Computed values

## AuBa2N (11-20) (space group No. 160), 7.9 Å film
HISS results
computed direct band gap: 1.505 eV

## SSeTeZn3 (space group No. 44)
r2SCAN+D3(BJ) results
computed direct band gap: 1.666 eV

## BaO2Zn (100) (space group No. 33), 15.8 Å film
DFT-HSE06 results
computed direct band gap: 2.999 eV

## Bi2Ca2Cd (100) (space group No. 36), 4.7 Å film
vdW-DF2 results
computed direct band gap: 0.586 eV

## GeRhTe3 (space group No. 148)
rMS-RPBEl results
computed direct band gap: 0.840 eV

## KO3Tc (001) (space group No. 11), 13.0 Å film
HISS results
computed direct band gap: 3.535 eV

## Ca2PtO4 (space group Pbam)
DFT-HSE06 results
computed direct band gap: 3.262 eV

## Al5AsP3Sb (11-20) (space group No. 160), 8.0 Å film
r2SCAN+rVV10 results
computed direct band gap: 1.447 eV